First-principles data

Crystal  Symmetry  Case  Functional  Remark  Result
InGaZnO4 (IGZO)  P2/m  V_O-V_O, alloy with ordered site occupancy  HSE06  v_O–v_O(+4) may not be converged  magnetic moment (q = +4) 0 Bohr magnetons
InP (indium phosphide)  -  Be_In  HSE06  -  magnetic moment (q = -1) 0 Bohr magnetons
cubic scandium oxide  Ia-3  Al_Sc-V_O  HSE06  -  magnetic moment (q = +2) 0 Bohr magnetons; magnetic moment (q = +1) 1 Bohr magnetons; magnetic moment (q = 0) 0 Bohr magnetons; magnetic moment (q = -1) 1 Bohr magnetons
bixbyite indium oxide  Ia-3  Sn_In-Ti_In  HSE06  -  magnetic moment (q = +2) 0 Bohr magnetons
monoclinic HfO2  P21/c  Zr on Hf's site next to interstitial F  HSE06  the host may rearrange around Zr_Hf–F_i(0); Zr_Hf–F_i can rearrange into a lower defect  magnetic moment (q = 0) 1 Bohr magnetons
BN  F-43m  Si on B's site next to interstitial H  HSE06  -  magnetic moment (q = +2) 0 Bohr magnetons; magnetic moment (q = 0) 0 Bohr magnetons
AlN (aluminum nitride)  -  Zn_Al-Zn_Al  HSE06  another spin is within 0.1 eV  magnetic moment (q = +1) 3 Bohr magnetons
zinc-blende GaAs  F-43m  Be on Ga's site next to Ga on As's site  HSE06  -  magnetic moment (q = 0) 1 Bohr magnetons; magnetic moment (q = -1) 0 Bohr magnetons; magnetic moment (q = -2) 1 Bohr magnetons